Simulation summary

Mo in place of one Rh atom 4.3 Å below the Rh(111) surface by RPBE on rescaled rev-vdW-DF2 geometries (remark: the same calculation in rev-vdW-DF2 missed its lab check on pure metals) → ΔE_sub (Mo from Mo(s), Rh to Rh(s)) -0.98 eV
Pt in place of one W atom 4.6 Å below the W(100) surface by r2SCAN+rVV10 on rescaled rev-vdW-DF2 geometries (remark: the same calculation in rev-vdW-DF2 missed its lab check on pure metals) → ΔE_sub (Pt from Pt(s), W to W(s)) 0.84 eV
Ge replacing one Si atom at a depth of 3.1 Å in Ni-terminated δ-Ni2Si(100), shortest axis b, longest axis c by RPBE on rescaled rev-vdW-DF2 geometries (remark: the same calculation in rev-vdW-DF2 missed its lab check on pure metals; the clean slab may be magnetic) → ΔE_sub (Ge from Ge(s), Si to Si(s)) 0.79 eV
Al-terminated RuAl(100) surface with one Al atom at 2.8 Å depth replaced by I by rev-vdW-DF2 (remark: this method missed its lab check on pure metals) → substitutional formation energy E_f (μ_I from gaseous HI minus 1/2 H2, μ_Al from bulk solid Al) 3.52 eV, E_seg (vs. equivalent site 5.8 Å deep, negative when this site is preferred) 0.47 eV
Mg in place of one Ni atom 2.1 Å below the Al/Ni-terminated NiAl(110) surface by RPBE on rescaled rev-vdW-DF2 geometries (remark: the same calculation in rev-vdW-DF2 missed its lab check on pure metals) → E_f(Mg_Ni) vs. solid Mg and FM bulk Ni 1.76 eV, E_seg (vs. equivalent site 4.2 Å deep, negative when this site is preferred) -0.26 eV
ferromagnetic Ni(111) slab with one Ti-for-Ni substitution 2.0 Å below the surface by rev-vdW-DF2 (remark: this method missed its lab check on pure metals) → E_f(Ti_Ni) vs. solid Ti and FM bulk Ni -1.82 eV, E_seg (vs. equivalent site 4.0 Å deep, negative when this site is preferred) -0.27 eV
antimony incorporated substitutionally at one site in the highest atomic plane of the stepped iridium (211) surface by RPBE on rescaled rev-vdW-DF2 geometries (remark: the same calculation in rev-vdW-DF2 missed its lab check on pure metals) → substitutional incorporation energy (Sb source: gaseous SbH3 minus 3/2 H2, Ir sink: crystalline Ir) -3.15 eV, E_seg (vs. equivalent site 4.6 Å deep, negative when this site is preferred) -3.57 eV
Ni in place of one Si atom 2.5 Å below the Ni/Si-terminated NiSi(111) surface, shortest axis b, longest axis c by RPBE on rescaled rev-vdW-DF2 geometries (remark: the same calculation in rev-vdW-DF2 missed its lab check on pure metals; a whole plane shifted sideways, so it may depend on the slab's size; metastable, as a structure with a displaced host atom lies lower) → substitution energy E_sub (Ni from FM bulk Ni, Si to bulk Si) 1.17 eV, E_seg (vs. equivalent site 4.9 Å deep, negative when this site is preferred) -0.14 eV
substitutional Br at a site 2.3 Å below the Pd(111) surface by r2SCAN+rVV10 on rescaled rev-vdW-DF2 geometries (remark: the same calculation in rev-vdW-DF2 missed its lab check on pure metals) → substitutional formation energy E_f (μ_Br from gaseous HBr minus 1/2 H2, μ_Pd from bulk solid Pd) 1.58 eV, E_seg (vs. equivalent site 4.5 Å deep, negative when this site is preferred) -0.02 eV
Ti in place of one Co atom 4.1 Å below the Al/Co-terminated CoAl(110) surface by BEEF-vdW on rescaled rev-vdW-DF2 geometries (remark: the same calculation in rev-vdW-DF2 missed its lab check on pure metals) → E_f(Ti_Co) vs. solid Ti and FM bulk Co 1.64 eV
Si-terminated NiSi2(111) surface with one Si atom at 1.4 Å depth replaced by Nb by r2SCAN+rVV10 on rescaled rev-vdW-DF2 geometries (remark: the same calculation in rev-vdW-DF2 missed its lab check on pure metals) → ΔE_sub (Nb from Nb(s), Si to Si(s)) 1.15 eV, E_seg (vs. equivalent site 4.6 Å deep, negative when this site is preferred) 0.28 eV
Ga in place of one Mo atom 2.3 Å below the stepped Mo(321) surface by r2SCAN+rVV10 on rescaled rev-vdW-DF2 geometries (remark: the same calculation in rev-vdW-DF2 missed its lab check on pure metals) → substitutional incorporation energy (Ga source: gaseous GaH3 minus 3/2 H2, Mo sink: crystalline Mo) -1.55 eV, E_seg (vs. equivalent site 4.0 Å deep, negative when this site is preferred) 0.12 eV
substitutional Nb at the Si site 3.0 Å below the Co/Si-terminated CoSi(100) surface by BEEF-vdW on rescaled rev-vdW-DF2 geometries (remark: the same calculation in rev-vdW-DF2 missed its lab check on pure metals; the clean slab may be magnetic) → ΔE_sub (Nb from Nb(s), Si to Si(s)) 1.34 eV
substitutional Ta at the Ti site 4.0 Å below the Al-terminated Al3Ti(110) surface by rev-vdW-DF2 (remark: this method missed its lab check on pure metals) → ΔE_sub (Ta from Ta(s), Ti to Ti(s)) 0.27 eV
Si/Ti-terminated (131) surface of C54-structured TiSi2 containing one Pt-on-Si point defect at a depth of 0.5 Å, unit cell with a < b < c by rev-vdW-DF2 (remark: this method missed its lab check on pure metals) → ΔE_sub (Pt from Pt(s), Si to Si(s)) -0.44 eV, E_seg (vs. equivalent site 4.6 Å deep, negative when this site is preferred) -1.19 eV
substitutional Pt at a site 1.8 Å below the Cu(100) surface by rev-vdW-DF2 (remark: this method missed its lab check on pure metals) → ΔE_sub (Pt from Pt(s), Cu to Cu(s)) -0.48 eV, E_seg (vs. equivalent site 5.4 Å deep, negative when this site is preferred) 0.08 eV
Br_Si defect in the topmost plane of the Si-terminated (011) surface of PtSi, lattice parameters b < a < c, Br moves off the lattice site on relaxation by r2SCAN+rVV10 on rescaled rev-vdW-DF2 geometries (remark: the same calculation in rev-vdW-DF2 missed its lab check on pure metals; metastable, as the impurity lies lower away from the site) → substitutional formation energy E_f (μ_Br from gaseous HBr minus 1/2 H2, μ_Si from bulk solid Si) -0.56 eV, E_seg (vs. equivalent site 5.1 Å deep, negative when this site is preferred) -4.02 eV
F in place of one Si atom in the top plane of the Si-terminated IrSi(011) surface, axes b < a < c, F relaxes off the site by BEEF-vdW on rescaled rev-vdW-DF2 geometries (remark: the same calculation in rev-vdW-DF2 missed its lab check on pure metals; metastable, as a structure with a displaced host atom lies lower) → substitutional formation energy E_f (μ_F from gaseous HF minus 1/2 H2, μ_Si from bulk solid Si) 2.31 eV, E_seg (vs. equivalent site 4.5 Å deep, negative when this site is preferred) -1.93 eV
W in place of one Ti atom 2.2 Å below the TiN(100) surface by BEEF-vdW on rescaled rev-vdW-DF2 geometries (remark: the same calculation in rev-vdW-DF2 missed its lab check on pure metals) → ΔE_sub (W from W(s), Ti to Ti(s)) 3.40 eV, E_seg (vs. equivalent site 4.2 Å deep, negative when this site is preferred) -0.16 eV
Sb substituting for one Al atom at a depth of 2.2 Å in Al/Rh-terminated RhAl(110) by r2SCAN+rVV10 on rescaled rev-vdW-DF2 geometries (remark: the same calculation in rev-vdW-DF2 missed its lab check on pure metals) → substitutional incorporation energy (Sb source: gaseous SbH3 minus 3/2 H2, Al sink: crystalline Al) 1.01 eV, E_seg (vs. equivalent site 4.3 Å deep, negative when this site is preferred) -0.55 eV
W in place of one Mo atom 2.4 Å below the Si-terminated Mo3Si(110) surface by BEEF-vdW on rescaled rev-vdW-DF2 geometries (remark: the same calculation in rev-vdW-DF2 missed its lab check on pure metals) → ΔE_sub (W from W(s), Mo to Mo(s)) 0.31 eV, E_seg (vs. equivalent site 4.1 Å deep, negative when this site is preferred) -0.05 eV
substitutional Mg at the Ta site 0.8 Å below the Si-terminated TaSi2(10-12) surface by rev-vdW-DF2 (remark: this method missed its lab check on pure metals) → ΔE_sub (Mg from Mg(s), Ta to Ta(s)) 0.90 eV, E_seg (vs. equivalent site 4.2 Å deep, negative when this site is preferred) -1.86 eV
substitutional O at a site 2.1 Å below the Ru(0001) surface, structural relaxation displaces oxygen from the site by BEEF-vdW on rescaled rev-vdW-DF2 geometries (remark: the same calculation in rev-vdW-DF2 missed its lab check on pure metals) → substitutional formation energy E_f (μ_O from gaseous H2O minus H2, μ_Ru from bulk solid Ru) 3.70 eV, E_seg (vs. equivalent site 4.2 Å deep, negative when this site is preferred) -0.16 eV
substitutional Ta at the Ir site 4.4 Å below the Al/Ir-terminated IrAl(110) surface by rev-vdW-DF2 (remark: this method missed its lab check on pure metals) → ΔE_sub (Ta from Ta(s), Ir to Ir(s)) 2.89 eV
Cu substituted at the W position in non-crystalline WSi2, averaged over sites by PBEsol on r2SCAN geometries (remark: not checked against measurements; a learned potential made the glass) → substitutional formation energy referenced to bulk Cu and bulk W 1.03 eV
B in place of one N atom 2.4 Å below the N-terminated ε-TaN(10-11) surface by RPBE on rescaled rev-vdW-DF2 geometries (remark: the same calculation in rev-vdW-DF2 missed its lab check on pure metals) → substitution energy (B taken from gaseous BH3 minus 3/2 H2, N returned to gaseous NH3 minus 3/2 H2) 0.18 eV, E_seg (vs. equivalent site 4.8 Å deep, negative when this site is preferred) -0.37 eV
Ag in place of one Cu atom 3.5 Å below the Al-terminated θ-CuAl2(001) surface by rev-vdW-DF2 (remark: this method missed its lab check on pure metals) → ΔE_sub (Ag from Ag(s), Cu to Cu(s)) 0.73 eV
Sn substituted at the Ta position in non-crystalline Ta75Si25, averaged over sites by RPBE on r2SCAN geometries (remark: not checked against measurements; a learned potential made the glass) → substitutional formation energy referenced to bulk Sn and bulk Ta 1.22 eV
Si-terminated CoSi2(111) surface with one Si atom at 4.5 Å depth replaced by H, H sits at the side of the vacancy, whose formation is included by BEEF-vdW on rescaled rev-vdW-DF2 geometries (remark: the same calculation in rev-vdW-DF2 missed its lab check on pure metals; the thin clean slab is slightly more stable with its upper planes slid) → substitution energy (H taken from gaseous ½ H2, Si returned to solid Si) 2.12 eV, E_seg (vs. equivalent site 6.1 Å deep, negative when this site is preferred) -0.05 eV
Ru substituting for one Al atom at a depth of 2.5 Å in Al/Sc-terminated Al3Sc(111) by r2SCAN+rVV10 on rescaled rev-vdW-DF2 geometries (remark: the same calculation in rev-vdW-DF2 missed its lab check on pure metals) → ΔE_sub (Ru from Ru(s), Al to Al(s)) -0.10 eV, E_seg (vs. equivalent site 4.9 Å deep, negative when this site is preferred) 0.04 eV
Si-terminated MnP-type RhSi(011) with Ni substituted for one Rh atom 3.3 Å below the surface, shortest axis b, longest axis c by BEEF-vdW on rescaled rev-vdW-DF2 geometries (remark: the same calculation in rev-vdW-DF2 missed its lab check on pure metals) → substitution energy E_sub (Ni from FM bulk Ni, Rh to bulk Rh) 0.64 eV
I in place of one Si atom 4.1 Å below the Si-terminated NbSi2(10-12) surface by RPBE on rescaled rev-vdW-DF2 geometries (remark: the same calculation in rev-vdW-DF2 missed its lab check on pure metals) → substitutional formation energy E_f (μ_I from gaseous HI minus 1/2 H2, μ_Si from bulk solid Si) 3.70 eV